In the lab, NbO (Pm-3m) shows a formation enthalpy of -405.8 kJ/mol, or -2.103 eV/atom (298 K). When niobium(II) oxide (P4/nmm, no. 129) is calculated with RPA@r2SCAN, the ΔH_f is -1.85 eV/atom.
We ran r2SCAN on Ir7Ag (Fmm2, no. 42) (remark: doubtful: it includes the strain energy of another functional's geometry) and found that its ΔH_f is 0.24 eV/atom.
We ran rVV10 on verbeekite (palladium diselenide) and found that its ΔH_f is -0.27 eV/atom.
We ran PBEsol on AuNi2Sn2 (Pmma, no. 51) and found that its ΔH_f is -0.27 eV/atom.
When TaW2S4Se2 (Cm, no. 8) is calculated with rev-vdW-DF2, the ΔH_f is -0.90 eV/atom.
We ran HSE06 on Zr2Ni4ZnAl (P-3m1, no. 164) and found that its ΔH_f is -0.53 eV/atom.
We ran PBEsol on KAuCdS2 (P2/c, no. 13) and found that its ΔH_f is -0.69 eV/atom.
When LaMn2Sn2 (I4/mmm, no. 139) is calculated with r2SCAN, the ΔH_f is -0.48 eV/atom.
When Fe4CoSi2 (R-3m) is calculated with RPA@PBEsol (remark: doubtful: it includes the strain energy of another functional's geometry), the ΔH_f is -0.22 eV/atom.
We ran PBEsol on Ba2ScAuS6 (Fm-3m) and found that its ΔH_f is -1.16 eV/atom.
We ran optB88-vdW on NaSrLaBr6 (P3) (remark: doubtful: it includes the strain energy of another functional's geometry) and found that its ΔH_f is -2.59 eV/atom.
When LaCuZn2Si (Imm2) is calculated with PBEsol, the ΔH_f is -0.45 eV/atom.
We ran r2SCAN on BaAg2SiTeS2Se (P1, no. 1) (remark: doubtful: it includes the strain energy of another functional's geometry) and found that its ΔH_f is -0.90 eV/atom.
We ran r2SCAN on ZrTaFe7 (Cm, no. 8) (remark: doubtful: it includes the strain energy of another functional's geometry) and found that its ΔH_f is -0.03 eV/atom.
We ran LDA on PtCu (C2/m, no. 12) (remark: doubtful: it includes the strain energy of another functional's geometry) and found that its ΔH_f is -0.08 eV/atom.
We ran PBEsol on Ti2NbPt3 (Amm2) and found that its ΔH_f is -0.52 eV/atom.
When CuFe2Se4 (C2/m, no. 12) is calculated with r2SCAN (remark: doubtful), the ΔH_f is -0.22 eV/atom.
When CaPdO3 (P63/mmc, no. 194) is calculated with PBEsol, the ΔH_f is -1.36 eV/atom.
When Be2SnPbP4 (I-4, no. 82) is calculated with PET-OMAD-S (machine-learned potential), the ΔH_f is -0.11 eV/atom.
We ran r2SCAN+SOC on Pb4Zn2Se5Te (P-3m1) and found that its ΔH_f is -0.48 eV/atom.
We ran HSE06 on CaCdAs (C2/m) and found that its ΔH_f is -0.82 eV/atom.
When NbIr2Al5 (I4/mmm, no. 139) is calculated with r2SCAN, the ΔH_f is -0.73 eV/atom.
When Pt3Ni2GeSi4 (Amm2) is calculated with PBEsol, the ΔH_f is -0.38 eV/atom.
We ran PBEsol on AuAsS4 (C2/c, no. 15) and found that its ΔH_f is 0.04 eV/atom.
Measurements on K2O (antifluorite, Fm-3m) find a formation enthalpy of -363.2 kJ/mol, or -1.255 eV/atom (298 K). We ran MACE-MPA-0 (machine-learned potential) on dipotassium monoxide (Pnma, no. 62) and found that its ΔH_f is -1.07 eV/atom.
We ran PBEsol on CdZn2SSe2 (Imm2) and found that its ΔH_f is -0.66 eV/atom.
Measurements on Ag3AsO4 (P-43n) find a formation enthalpy of -634.29 kJ/mol (298.15 K). We ran PBEsol on trisilver arsenate (C2/c, no. 15) (remark: doubtful: two programs disagree under PBEsol) and found that its ΔH_f is -0.65 eV/atom.
When AgInTeS (I212121) is calculated with r2SCAN, the ΔH_f is -0.45 eV/atom.
We ran HSE06+D3(BJ) on InGa3S4 (R3m, no. 160) (remark: doubtful: it includes the strain energy of another functional's geometry) and found that its ΔH_f is -0.76 eV/atom.
When FeSn2 (Fddd) is calculated with PBEsol, the ΔH_f is -0.03 eV/atom.
We ran r2SCAN on Ti3V2Co3 (Immm, no. 71) and found that its ΔH_f is -0.30 eV/atom.
We ran PBEsol on HgZnSSe (P63mc, no. 186) and found that its ΔH_f is -0.43 eV/atom.